Simulation summary

At the PBE0-D3(BJ)/SMD//B3LYP-D4 level, the aqueous cleavage of the Si-Si bond of Si(SiH3)2(OH)-SiH3 (a cluster model of silicon) by HF (2 further explicit waters, etchant at 1 mol/L, associative path) (remark: this method missed its lab check) shows a Gibbs energy barrier at 25 °C (largest rise from the reactants or any minimum reached first) of 109.2 kJ/mol and a log10 of the Eyring rate per bond in s⁻¹ (25 °C, 1 mol/L of etchant) of -6.3.
According to r2SCAN+rVV10, a rearranged configuration of the OH-covered amorphous InGaZnO4 surface after exchange of 1.7 OH groups per nm² for F (1.16 nm² cell) (remark: one patch of a glass that a learned potential made) has a mean Bader charge before the modification (surface In bonded to 1 F of the added atoms) of 1.98 e, a mean Bader charge after the modification (surface In bonded to 1 F of the added atoms) of 2.02 e, a mean length of the intact back bonds to O before the modification (surface In bonded to 1 F of the added atoms) of 2.209 Å and a mean length of the intact back bonds to O after the modification (surface In bonded to 1 F of the added atoms) of 2.214 Å.
According to DD-PBE0 on HSE06 geometries, the (Si_i + Sb_Si) complex in silicon (Si) (charge 0, spin 1/2, about Cs symmetry, nucleus: Sb with 2 Si at 2.45 to 2.47 Å, part of the defect and with the most spin) (remark: the isotropic part lacks core polarization) has an isotropic ¹²¹Sb hyperfine coupling a of -78.9 MHz and an axial ¹²¹Sb hyperfine coupling b (A∥ = a + 2b) of 289 MHz.
At the r2SCAN-D4//ωB97X-D3(BJ) level, the gas-phase ion-pair formation e⁻ + SiH2Br2 → SiH2Br⁺ + Br⁻ + e⁻ (remark: not checked against measurements) shows a thermochemical threshold energy at 0 K of 8.47 eV.
At the HSE06 level, the point defect P_O in magnesia (MgO) (remark: an unsure finite-size correction; the host's gap may be too narrow; not checked against measurements) shows a transition level above valence band (+5/+3) of 1.68 eV and a transition level below conduction band (+5/+3) of 4.86 eV.
At the r2SCAN level, an O atom (bonded to 1 In and 2 Zn; 3.56 Å from the defect) at an O vacancy holding one H (charge +1; as H on metal; the missing O was bonded to 3 In and 1 Zn; nearest metals In at 2.1 Å, In at 2.3 Å, Zn at 2.3 Å, In at 2.4 Å and Zn at 3.2 Å) in a-InGaZnO (In:Ga:Zn = 4:2:3) (remark: not checked against measurements; a learned potential made the glass; without the cell's charged background, about 0.2 eV higher per unit of positive charge; with the core hole its sign may differ) shows an initial-state O 1s binding-energy shift (relative to its element's mean in the defect-free film) of -0.48 eV and an initial-state O 1s binding-energy shift (relative to the same atom without the defect) of 0.11 eV.
At the CCSD(T)//ωB97X-D3(BJ) level, the gas-phase dissociative ionization e⁻ + ZnMe(vinyl) → Zn(vinyl) + CH3⁺ + 2 e⁻ (remark: not checked against measurements) shows a thermochemical threshold energy at 0 K of 13.07 eV.
According to r2SCAN + a Boltzmann size-effect model, orthorhombic Rh2Si (Pnma) ((011) top surface, current in that plane and perpendicular to [100], single crystal with fully diffuse surfaces) (remark: not checked against measurements; its bulk resistivity comes from a calculation that missed its lab check) has a thin-film resistivity at 295 K (5 nm thick) of 60.4 μΩ cm, a thin-film resistivity at 295 K (10 nm thick) of 53.3 μΩ cm and a thin-film resistivity at 295 K (20 nm thick) of 50.0 μΩ cm.
At the r2SCAN+rVV10 level, one triplet O2 molecule in a-Si:H with C_H = 10 at.% (simulation cell: H12Si108) (at one cell's lowest site, centred 2.8 Å from the nearest atom of the undisturbed glass, closest contact O to Si 2.49 Å) (remark: not checked against measurements; a learned potential made the glass; the search can miss sites where the gas takes an electron or reacts; for the intact gas, which may also react with the glass; the gas is partly an ion, which semilocal DFT favours; some of the gas's spin passes to the glass) shows a solution energy (from the free gas, negative if bound) of 0.05 eV and a zero-point correction to the solution energy of 0.02 eV.
According to r2SCAN, the polar Pca2₁ phase of ZrO2 with 6.25 cat.% Mg and compensating vacancies on 3.12% of O sites ((001) film at +2% biaxial strain, one quasi-random Zr30Mg2O62 cell, single domain, axis 1 the long one and 3 along the polarization as counted from fluorite) (remark: not checked against measurements; the polar phase is strongly distorted) has a piezoelectric constant d33,f of a clamped film (along its normal) of -7.08 pm/V.
According to transition-state theory on HSE06-D3(BJ)//r2SCAN+rVV10, the reaction [CH3O3S]* + Mo(CO)6 → [CH3O3S]Mo(CO)5* + CO at a full inhibitor layer of methanesulfonic acid (bound by MeSO3H + OH* → CH3SO3* + H2O; 3.4 per nm²), less one molecule per cell, on a-SiO2 (4.1 OH/nm²) (1.45 nm² cell, gas at 10 Pa) (remark: not checked against measurements; one patch of a glass that a learned potential made; the slab has a lower form; with estimated vibrations) has a log10 of the net rate per site in s⁻¹, ignoring competing reactions (150 °C) of -8.2, a log10 of the net rate per site in s⁻¹, ignoring competing reactions (250 °C) of -6.5 and a log10 of the net rate per site in s⁻¹, ignoring competing reactions (350 °C) of -5.4.
At the rev-vdW-DF2 on r2SCAN+rVV10 geometries level, the reaction Si-N + H2 → Si-H + H-N of one molecule with one Si-N bond in amorphous SiOCN containing 11 atomic percent hydrogen (modeled as Si40O40N18C10H14) (at one 1.73 Å bond picked for a low transition state, with the attacked Si bonded to 2 O, 1 N and 1 C, and the leaving N to 3 Si at angles of 107° and 135° to the bond) (remark: the same calculation in r2SCAN+rVV10 missed its lab check on reaction energies; the glass is a bond-switching model; the attacked bond doesn't fully break) shows a reaction energy (from the free gas and the empty glass, negative if favourable) of 1.53 eV.
According to r2SCAN+rVV10, the reaction NH3 → NH2* + H* on bare Mo(110) (1.12 nm² cell) (remark: not checked against measurements) has a reaction energy (from the separated reactants to the adsorbed products, with the surface annealed) of -2.16 eV.
At the r2SCAN-D4/SMD//B3LYP-D4 level, the aqueous cleavage of the Si-O bond of Si(OH)3-OH by HF2⁻ (3 further explicit waters, etchant at 1 mol/L, associative path) (remark: this method missed its lab check; the change with temperature is unreliable) shows a log10 of the Eyring rate per bond in s⁻¹ (80 °C, 1 mol/L of etchant) of 5.3.
According to scalar-relativistic PBE0, the Sn + I system (two neutral atoms in free space) (lowest electronic state found, head-on collision, by centre-of-mass energy) (remark: not checked against measurements) has a distance of closest approach (at 1000 eV) of 0.739 Å and a distance of closest approach (at 3000 eV) of 0.532 Å.
At the r2SCAN level, the coherent twin boundary on (111) in ZnSe (F-43m) (a rotation twin) (remark: not checked against measurements) shows a fault energy of 9.2 mJ/m² and a fault energy before relaxation of 9.5 mJ/m².
At the B2GP-PLYP-D3(BJ)//ωB97X-D3(BJ) level, the gas-phase dissociation TiBr → Ti + Br (remark: not checked against measurements; includes a large, rough spin-orbit shift; a ground state's spin is unsure) shows a bond dissociation energy at 0 K of 3.66 eV.
According to r2SCAN-D4//ωB97X-D3(BJ), the gas-phase dissociative ionization e⁻ + SnH2(tBu) → SnH2 + tBu⁺ + 2 e⁻ (remark: not checked against measurements) has a thermochemical threshold energy at 0 K of 8.03 eV.
At the PBEsol ΔSCF on HSE06 geometries level, a Ga atom (bonded to 1 O at 1.80 Å and 2 As at 2.42 to 2.50 Å; 0.0 Å from the defect's centre; 0.9 Å into the In0.5Ga0.5As from the interface) at a Ga dangling bond (backed by two As and one O) (charge +1; 0.9 Å into the In0.5Ga0.5As from the interface) in a stack of overlayer of Al2O3 on (001)-oriented In0.5Ga0.5As terminated by cations (remark: atoms' shifts narrowly missed their lab check; one small model of the interface; the alloy is an ordered stand-in) shows a core-level Ga 2p binding-energy shift (relative to the same atom without the defect) of 1.02 eV, an initial-state part of the Ga 2p shift (relative to the same atom without the defect) of 1.12 eV and a final-state (screening) part of the Ga 2p shift (relative to the same atom without the defect) of -0.10 eV.
According to PBE0-D3(BJ)//ωB97X-D3(BJ), the gas-phase ion-pair formation e⁻ + SnH2Et → SnHEt⁺ + H⁻ + e⁻ (remark: not checked against measurements) has a thermochemical threshold energy at 0 K of 9.18 eV.
According to r2SCAN, silicon-doped wurtzite Al0.75Sc0.25N (6.25% of the cation sites) with 2.08% compensating cation vacancies ((0001) film at +1% biaxial strain, one quasi-random Al32Sc12Si3N48 cell) (remark: not checked against measurements) has a static permittivity perpendicular to c (at fixed strain) of 9.45 and a static permittivity along c (at fixed strain) of 12.77.
At the r2SCAN+rVV10 level, the etch step *RuO2Cl + *Cl → RuO2Cl2(g) (the Ru is an adatom, and takes Cl from the terrace) on Ru(0001) with a terrace Cl coverage of 4.0 nm⁻² (1.01 nm² cell) (remark: not checked against measurements; a structure isn't fully relaxed) shows a reaction energy (to the adsorbed product in its lowest form found) of 0.10 eV and a desorption energy of the gaseous product (from its lowest adsorbed form found) of 6.01 eV.
At the RPBE level, cubic rhodium metal (Rh) (Fm-3m) (in shear on (111) along [-1-12], other stresses relaxed) (remark: not checked against measurements) shows an engineering shear strain at the peak stress of 21 %.
According to DD-r2SCAN, Fe on Al's site in alpha-Al2O3 (R-3c) (net spin 3 μB at charge +2 and 2 μB at charge +1) has a mass-weighted displacement ΔQ between the charge states (+2/+1) of 0.86 amu^½ Å and a largest displacement of an atom between the charge states (+2/+1) of 0.06 Å.
At the rev-vdW-DF2 on r2SCAN+rVV10 geometries level, the reaction P-O + H2O → P-OH + H-O of one molecule with one P-O bond in phosphosilicate glass with one P to eight Si (modelled as Si32P4O74) (mean over 3 typical bonds) (remark: the same calculation in r2SCAN+rVV10 missed its lab check on reaction energies; the glass is a bond-switching model) shows a reaction energy (from the free gas and the empty glass, negative if favourable) of 0.16 eV.
At the r2SCAN+rVV10//rev-vdW-DF2 level, NH3 on Ir(111) in the presence of preadsorbed EtCp (1.9 ligands/nm²) (1.61 nm² cell) (remark: the same calculation in rev-vdW-DF2 missed its lab check on clean surfaces) shows an adsorption energy (negative if bound) of -1.06 eV.
According to r2SCAN+rVV10, a Cl atom (in ClMoO2; bonded to Mo; accepting an H bond from O) of the adsorbed product of the step O-H* + MoO2Cl2 → O-MoO2Cl* + HCl on hydroxylated monoclinic ZrO2(001), with 7.5 bridging OH per nm² (coverage 0.93 per nm²) (remark: the product may have lower forms) has a bond length Cl-Mo of 2.39 Å, a hydrogen-bond length from H to its acceptor (accepted from O) of 2.45 Å and a height above the adsorbate-free surface's top heavy atom of 1.7 Å.
According to RPBE//rev-vdW-DF2, CH3O on the (111) surface of copper (remark: the same calculation in rev-vdW-DF2 missed its lab check) has a formation energy (against CH4(g), H2O(g) and H2(g)) of 1.69 eV.
According to transition-state theory on rev-vdW-DF2//r2SCAN+rVV10, H2 adsorbed on β-Si3N4(0001) with 6.0 OH and 6.0 NH per nm², carrying the product of O-H* + Ru(EtCp)2 → O-Ru(EtCp)* + EtCpH (1.50 nm² cell) (remark: not checked against measurements; includes a rearrangement of the surface; the slab has a lower form) has a Arrhenius activation energy of molecular desorption (250 °C) of 0.32 eV, a log10 of the rate constant of molecular desorption in s⁻¹ (150 °C) of 11.4, a log10 of the rate constant of molecular desorption in s⁻¹ (250 °C) of 12.1, a log10 of the rate constant of molecular desorption in s⁻¹ (350 °C) of 12.6 and a log10 of the rate constant of molecular desorption in s⁻¹ (450 °C) of 12.9.
According to r2SCAN, an In atom (neighbours O at 2.08, 2.14, 2.26 and 2.26 Å; H at 1.76 Å; nearest metal In at 3.26 Å; 1.76 Å from the defect) at interstitial H (charge -1; as H on metal; nearest metals In at 1.8 Å, In at 2.1 Å, Ga at 2.9 Å, In at 3.6 Å and In at 3.7 Å) in a-InGaZnO (In:Ga:Zn = 10:1:1) (remark: not checked against measurements; a learned potential made the glass; usually not the lowest form at this charge; without the cell's charged background, about 0.2 eV higher per unit of positive charge; with the core hole its sign may differ) has an initial-state In 1s binding-energy shift (relative to its element's mean in the defect-free film) of 0.36 eV and an initial-state In 1s binding-energy shift (relative to the same atom without the defect) of 0.18 eV.
According to a collision-limit estimate on PBE0-D3(BJ) with Lindemann falloff, the gas-phase reaction Al(CH3CH(CH2)CH3)3 → Al(CH3CH(CH2)CH3)2(CH3CHCH2) + CH3 (remark: not checked against measurements) has a log10 of an upper bound on the rate constant in s⁻¹ (300 °C, in 100 Pa of N2) of -8.2.
According to ωB97X-D3(BJ), gaseous SnH2(NHMe2)⁻ (doublet, in loosely held pieces, anion of: (dimethylamine)dihydridotin) has a shortest Sn-H distance of 1.803 Å and a Sn-N distance of 4.125 Å.